Simulation summary

Task: estimate the CCSD(T)//ωB97X-D3(BJ) result for gaseous WO(OH) (name: hydroxooxotungsten) (remark: not checked against measurements; a ground state's spin is unsure).
Answer: adiabatic electron affinity 1.48 eV and anion vertical detachment energy 1.53 eV